Compound	Case	Method	Remark	Log10 of the backward rate constant in s⁻¹ (300 °C, per site at unit coverages)
reaction Ru(chd)(CO)3* + O* → Ru(CO)3* + cyclo[CH(O)CH2CH2CHCHCH]* on Ru(10-11)	chd: 1,3-cyclohexadiene	harmonic transition-state theory on RPBE//rev-vdW-DF2	a ligand is bound by another atom than usual; only an estimate, as no saddle converged	-0.7